Calculated properties

Crystal; Symmetry; Case; Functional; Remark; Result
tetragonal TeO₂(101) grown on rhombohedral KPrTe₂(101̄4); -; -; r2SCAN+rVV10 with HSE06 band edges; 4f levels left out; "E_v(TeO₂) - E_v(KPrTe₂) -2.36 eV; E_c(TeO₂) - E_c(KPrTe₂) 0.162 eV"
monoclinic MoTe₂(001)/hexagonal Al₅C₃N(0001) Schottky contact; -; -; r2SCAN+rVV10 with HSE06 band edges; this method failed a lab check: a barrier's change between two metals on one substrate; "Schottky barrier height for electrons 1.65 eV; Schottky barrier height for holes 0.646 eV"
bilayer with Bi₂Te₃ on top of Bi₂Se₃; -; -; r2SCAN+rVV10 with HSE06 band edges; this method failed a lab check: barrier for holes; E_v(Bi₂Se₃) - E_v(Bi₂Te₃) -0.560 eV
amorphous SiO₂/HfO₂ gate stack with 50% Ge–50% Po oxide dipole layer; -; -; DFT (r2SCAN); a learned potential made the glass; "added thickness 2.93 Å; energy relative to the crystalline oxide, normalised per cation 0.125 eV"
P-6m2 InSe(0001) on Fm-3m ThO2(111); -; -; r2SCAN+rVV10; -; "ideal work of separation 0.441 J m⁻²; minimum distance across the interface d_min 3.42 Å; interface dipole Δ -0.285 eV"
cubic BN(100) grown on tetragonal BaTiO₃(100); -; -; r2SCAN+rVV10 with HSE06 band edges; -; "E_v(BN) - E_v(BaTiO₃) 1.42 eV; E_c(BN) - E_c(BaTiO₃) 3.93 eV"
hexagonal LaCu₂(0001) with a hexagonal Mg(0001) overlayer; -; -; r2SCAN+rVV10; -; "ideal work of separation 1.99 J m⁻²; minimum distance across the interface d_min 2.47 Å; ΔΦ (Mg relative to LaCu₂) -0.475 eV"
interface of In₀.₉₃₇₅Al₀.₀₆₂₅As₀.₈₇₅Sb₀.₁₂₅ with In₀.₅Al₀.₅As₀.₂₅Sb₀.₇₅, strained to GaSb (001); -; -; HSE06 + SOC; -; "E_c(In₀.₅Al₀.₅As₀.₂₅Sb₀.₇₅) - E_c(In₀.₉₃₇₅Al₀.₀₆₂₅As₀.₈₇₅Sb₀.₁₂₅) 0.990 eV; E_v(In₀.₉₃₇₅Al₀.₀₆₂₅As₀.₈₇₅Sb₀.₁₂₅) - E_v(In₀.₅Al₀.₅As₀.₂₅Sb₀.₇₅) -0.257 eV; computed band gap E_g of In₀.₉₃₇₅Al₀.₀₆₂₅As₀.₈₇₅Sb₀.₁₂₅ 0.250 eV; computed band gap E_g of In₀.₅Al₀.₅As₀.₂₅Sb₀.₇₅ 0.983 eV"
Ta₀.₈Zr₀.₂O₂.₄–4H-SiC interface; -; -; DFT (r2SCAN); a learned potential made the glass; "gate insulator density ρ_ins 6.54 g/cm³; relative permittivity of the insulating film at optical frequencies 4.00"
R-3m NaHF2(01-12) on Fm-3m MgS(100), fit 2; -; -; r2SCAN+rVV10 with HSE06 band edges; -; "E_v(NaHF₂) - E_v(MgS) -5.89 eV; E_c(NaHF₂) - E_c(MgS) -0.313 eV"
R-3m Y2C(0001) on C2/m NbTe2(20-1); -; -; r2SCAN+rVV10; -; "ideal work of separation 2.57 J m⁻²; minimum distance across the interface d_min 3.05 Å; ΔΦ (Y₂C relative to NbTe₂) -1.20 eV"
cubic CuBr(110) grown on monoclinic Ga₂O₃(100); -; -; r2SCAN+rVV10 with HSE06 band edges; -; "E_v(CuBr) - E_v(Ga₂O₃) 2.70 eV; E_c(CuBr) - E_c(Ga₂O₃) 0.716 eV"
trigonal PtSe₂(0001)/cubic BAs(110) Schottky contact; -; -; r2SCAN+rVV10 with HSE06 band edges; this method failed a lab check: a barrier's change between two metals on one substrate; "Schottky barrier height for electrons 1.33 eV; Schottky barrier height for holes 0.420 eV"
tetragonal Pb₂ZrTiO₆(110) [perovskite (100)] grown on tetragonal BaTiO₃(100); -; -; r2SCAN+rVV10 with HSE06 band edges; -; E_v(Pb₂ZrTiO₆) - E_v(BaTiO₃) 0.601 eV
zinc-blende GaP; F-43m; -; HSE06 with spin-orbit coupling where it matters, at 300 K; -; m*_DOS,e (HSE06) 1.40 mₑ
B₂O₃–GaN interface; -; -; DFT (r2SCAN); a learned potential made the glass; "gate insulator density ρ_ins 1.55 g/cm³; relative permittivity of the insulating film at optical frequencies 1.93"
monoclinic Ta₂Se₃(101̄) with a monoclinic TaAs₂(201̄) overlayer, lattice match 2; -; -; r2SCAN+rVV10; -; "ideal work of separation 0.607 J m⁻²; minimum distance across the interface d_min 2.94 Å; ΔΦ (TaAs₂ relative to Ta₂Se₃) 0.655 eV"
Ti₆SiC₄; Cmcm; -; DFT (r2SCAN); -; "calculated density 4.65 g/cm³; ΔE vs. competing phases 3 meV per atom; cohesive energy E_c 6.69 eV atom⁻¹; electronic density of states at the Fermi level N(E_F) 0.30 per eV per atom"
I4/mmm NbPd3(001) on Fm-3m LaN(100); -; -; r2SCAN+rVV10; this method failed a lab check: work of separation; ideal work of separation 3.02 J m⁻²
Ag₂GaAlTe₄; I4̄; (121) surface plane; DFT (r2SCAN); -; specific surface energy 0.4 J m⁻²
cubic Ca₃BiN(110) with a hexagonal YSi₂(101̄0) overlayer; -; -; r2SCAN+rVV10; -; "minimum distance across the interface d_min 2.95 Å; interface dipole Δ 2.40 eV"
R-3 CaSnO3(0001) on P63/mmc BaNiO3(10-10); -; -; r2SCAN+rVV10 with HSE06 band edges; -; "E_v(CaSnO₃) - E_v(BaNiO₃) 0.307 eV; E_c(CaSnO₃) - E_c(BaNiO₃) 1.91 eV"
Im-3m Li(110) on Cmc21 MoP2(111), fit 4; -; -; r2SCAN+rVV10; -; "ideal work of separation 2.09 J m⁻²; minimum distance across the interface d_min 2.37 Å; ΔΦ (Li relative to MoP₂) -1.59 eV"
Ti₀.₉Ga₀.₁O₁.₉₅–4H-SiC interface; -; -; r2SCAN with hybrid band edges; a learned potential made the glass; ΔE_v (barrier for holes) 1.96 eV
tetragonal Zn₃P₂(001) grown on tetragonal BaTiO₃(100); -; -; r2SCAN+rVV10 with HSE06 band edges; -; "E_v(Zn₃P₂) - E_v(BaTiO₃) 2.94 eV; E_c(Zn₃P₂) - E_c(BaTiO₃) 0.827 eV"
GaAs/In0.4375Ga0.5625As0.9375P0.0625 on GaAs(001); -; -; HSE06 + SOC; -; "E_c(In₀.₄₃₇₅Ga₀.₅₆₂₅As₀.₉₃₇₅P₀.₀₆₂₅) - E_c(GaAs) -0.304 eV; E_v(GaAs) - E_v(In₀.₄₃₇₅Ga₀.₅₆₂₅As₀.₉₃₇₅P₀.₀₆₂₅) -0.132 eV; computed band gap E_g of GaAs 1.30 eV; computed band gap E_g of In₀.₄₃₇₅Ga₀.₅₆₂₅As₀.₉₃₇₅P₀.₀₆₂₅ 0.868 eV"
rhombohedral Ga₂O₃(0001) with an orthorhombic CrB(021) overlayer; -; -; r2SCAN+rVV10; this method failed a lab check: work of separation; ideal work of separation 2.69 J m⁻²
tetragonal BaS₃(100) with a hexagonal CdS(101̄0) overlayer; -; -; r2SCAN+rVV10; -; "ideal work of separation 0.932 J m⁻²; minimum distance across the interface d_min 2.57 Å; interface dipole Δ 0.345 eV"
Ca₂Au₂Pb; P4/mbm; -; DFT (r2SCAN); -; "G-modulus 22 GPa; Young's modulus E 59 GPa"
solid solution of tantalum in aluminum at a temperature of 650 K; -; -; DFT (r2SCAN); -; ΔV per solute atom 1.89 Å3
Ti₃Sb/Al₂O₃ stack; -; -; DFT (r2SCAN); a learned potential made the glass; "vacuum work function of the electrode cleaved from the insulator 3.79 eV; unrelaxed interfacial separation energy per unit area 1.12 J m⁻²"
1L GaSe on a Zn(0001) electrode; -; -; r2SCAN+rVV10 with HSE06 band edges; this method failed a lab check: a barrier's change between two contacts, against spectra; "Schottky barrier height for electrons 0.707 eV; Schottky barrier height for holes 2.28 eV"